Calculated properties

When interstitial Co in zinc-blende GaAs in F-43m (charge +1, spin 1, about Td symmetry) is calculated with r2SCAN on HSE06 geometries, the summed spin population Σρ(As) is 0.08 electrons, the summed spin population Σρ(Co) is 1.82 electrons and the summed spin population Σρ(Ga) is 0.10 electrons.